DFT results

Bi2Ti4O11 (C2/c), interstitial H
functional: DD-RSH-CAM
donor level (+/0) below Ec: 0.43 eV
acceptor level (0/-) below Ec: 0.31 eV